First-principles data

| compound | space group | system | functional | remark | result |
|---|---|---|---|---|---|
| Au₂SbAsS₄ | No. 1 | (010) plane strained biaxially by -3%, remaining dimensions unchanged | r²SCAN | without LO-TO splitting | highest optical phonon frequency at Γ 426 1/cm |
| Ge3SiO8 | P2/m | - | GGA-PBEsol | - | θ_D^el 806.6 K |
| ZrNi4Ga | F-43m | - | r²SCAN | - | lattice parameter along the a axis 6.731 angstrom; ρ 8.620 g/cm³; mean NN distance 2.509 angstrom; average distance between Ni and its 6 nearest neighbours 2.380 angstrom |
| HfV₂B₆ | No. 191 | - | LDA | - | electronic density of states near the Fermi level (within about 0.2 eV) 0.357 states/eV per atom |
| Nb₂Cu₃ | No. 71 | - | r²SCAN | - | electronic density of states near the Fermi level (within about 0.2 eV) 0.694 states/eV per atom |
| PbSn₃Te₄ | No. 65 | - | HSE06 | - | computed energy band gap 0.30 eV |
| Be₂PN₃ | No. 36 | -0.75% [001] uniaxial strain | r2SCAN+D3(BJ)-ATM | - | minimum optical phonon frequency ω_min at the Γ point (imaginary modes negative) 333.5 1/cm; mean electronic dielectric constant ε_∞ 4.334; zero-frequency electronic refractive index (directional average) 2.082 |
| CuGe₂P₃ | No. 44 | - | r²SCAN | - | electronic density of states near the Fermi level (within about 0.2 eV) 0.045 states/eV per atom; Hill shear modulus 57.95 GPa; Hill Young's modulus E_H 143.4 GPa; Voigt-Reuss-Hill Poisson ratio ν_VRH 0.237; speed of sound (longitudinal, polycrystalline) 6.202 km/s; polycrystalline shear wave velocity 3.641 km/s |